Calculated properties

PET-OMAD-S (machine-learned potential) predicts that BaAs$_{2}$B$_{2}$O$_{7}$ (R32, rhombohedral) (remark: without LO-TO splitting) has a highest optical phonon frequency at Γ of 1163 cm-1.

DFT (r2SCAN) predicts that ZnMnSn intermetallic (P4/nmm, tetragonal) (constrained to the MgMnSn lattice) (remark: without LO-TO splitting) has a highest optical phonon frequency at Γ of 162 cm-1.

DFT-PBEsol gives La$_{2}$AgGa$_{3}$ intermetallic (Cm, monoclinic) (remark: without LO-TO splitting) a highest optical phonon frequency at Γ of 197 cm-1.

r2SCAN+D3(BJ)-ATM gives ecandrewsite (zinc metatitanate) (+2.25% strain applied along the [0001] axis) (remark: without LO-TO splitting) a highest optical phonon frequency at Γ of 706 cm-1.

DFT-PBEsol predicts that the calcium copper zinc phosphide Ca$_{3}$Cu$_{2}$Zn$_{2}$P$_{4}$ (P$\bar{3}$m1, trigonal) (-3% strain applied along the [0001] axis) (remark: without LO-TO splitting) has a highest optical phonon frequency at Γ of 320 cm-1.

DFT (r2SCAN) gives AlIn$_{2}$P$_{2}$As (I$\bar{4}$m2, tetragonal) (at 1 gigapascals) (remark: without LO-TO splitting) a highest optical phonon frequency at Γ of 405 cm-1.

hybrid DFT (HSE06) predicts that the ruthenium phosphide Ru$_{3}$P$_{2}$ (P$\bar{3}$m1, trigonal) (remark: without LO-TO splitting) has a highest optical phonon frequency at Γ of 425 cm-1.

PET-OMat-S (machine-learned potential) predicts that Mg$_{7}$CdS$_{5}$Se$_{3}$ (P3m1, trigonal) (remark: without LO-TO splitting) has a highest optical phonon frequency at Γ of 380 cm-1.